Simulation summary

WAl (Cmmm); rev-vdW-DF2 (remark: doubtful); Fermi-surface average of vF: 6.916 10⁵ m/s
MnFeCo2 (P2/m), +2.4% biaxial strain in the (010) plane; PBEsol; Fermi-surface average of vF: 2.537 10⁵ m/s; spin polarization near EF: -2.00 %; maximum local spin moment: 2.513 μB; energy relative to the unstrained structure: 11.98 meV per atom; mean in-plane stress σ∥ (positive = tensile): 7.252 GPa